First-principles data

GGA-PBEsol gives MnTe in P6$_{3}$/mmc, No. 194 (external pressure of 4 GPa) a volumetric change of -9.426 %. GGA-PBEsol predicts that monoclinic Cu$_{2}$GeS$_{3}$ (biaxially strained by -1% in the (001) plane) has a maximum first-shell bond length around sulfur of 2.357 angstrom and an out-of-plane strain ε$_{⊥}$ for the (001) orientation of 0.750 %. rSCAN predicts that TiAl in P4/nmm, No. 129 (uniaxial [100] strain of -0.5%) (remark: doubtful: the cell isn't fully relaxed) has an electronic density of states near the Fermi level (within about 0.2 eV) of 0.891 states/eV per atom, an average Fermi velocity of 2.689 10⁵ m/s, an elastic strain energy of 0.277 meV/atom and an applied uniaxial stress (σ > 0 for tension) of -0.758 GPa. SCAN gives Pt$_{8}$GeSi$_{7}$ in Pm, No. 6 an electronic density of states near the Fermi level (within about 0.4 eV) of 0.239 states/eV per atom.